RuPSe (P21/c): calculated and measured properties

### Density
| source | value | notes |
|---|---|---|
| r2SCAN | 7.116 g/cm³ | calculated |
| HSE06 | 7.303 g/cm³ | calculated |
| PBEsol | 7.21 g/cm³ | calculated |
| r2SCAN+rVV10 | 7.1 g/cm³ | calculated |
| experiment | 7.14 g/cm³ | arsenopyrite type, 298 K, X-ray density |